Calculated properties

compound  space group  system  method  remark  result
orthorhombic Cu2GeTeSe2  No. 36  -  MACE-MPA-0 (machine-learned potential)  -  formation energy -0.2 eV per atom
cubic ScHfRuCo  No. 216  (110) facet, t_film = 4.4 Å  HSE06  doubtful  work function 3.9 eV
tetragonal TaAs  No. 109  Cd_Ta defect, with 25% cadmium  WC  -  calculated gap between filled and empty levels 0.000 eV
orthorhombic RbNa2As  No. 59  -  PBEsol  -  shear modulus (Hill average) 9.05 GPa; Young's modulus (Hill average) 22.78 GPa; highest zone-centre vibration of the computed cell 210.6 cm⁻¹; Poisson's ratio (Hill average) 0.258; longitudinal speed of sound in a polycrystal 3.179 km/s; transverse speed of sound in a polycrystal 1.815 km/s
tetragonal ordered GaP0.25As0.25Sb0.5  No. 82  Te_P defect, sublattice concentration 1/4  TM  doubtful: it includes the strain energy of another functional's geometry  substitution energy 1.0 eV
cubic ZrRhAs  No. 216  (110) facet, t_film = 4.3 Å  WC  -  ionization potential 3.8 eV
tetragonal HfPd2Ag  No. 123  Ag_Hf^0 defect, 32 atoms per supercell, pure elements as reference  r2SCAN+D3(BJ)-ATM+SOC  doubtful: it includes the strain energy of another functional's geometry  formation energy 1.5 eV
monoclinic LaInO3  No. 11  v_La^0 defect, 30 atoms per supercell, pure elements as reference  r²SCAN  -  formation energy 14.3 eV
tetragonal Mg6GaSn  No. 123  As_Sn defect, sublattice concentration 1/8  MS0  -  density of states within about 0.4 eV of the Fermi level 0.363 states/eV per atom
Y5Si3  P63/mcm  Ba substituting for Y (15-fold site), 1 in 20  LDA  doubtful: it includes the strain energy of another functional's geometry  substitution energy 1.6 eV
SrRuGe3  P63/mmc  neutral Sr vacancy, 30-atom cell  v2-sregTM  -  density of states within about 0.4 eV of the Fermi level 0.455 states/eV per atom
VMo2CrO6  R3  Nb substituting for Cr, 1 in 4  HSE06  doubtful  calculated gap between filled and empty levels 0.000 eV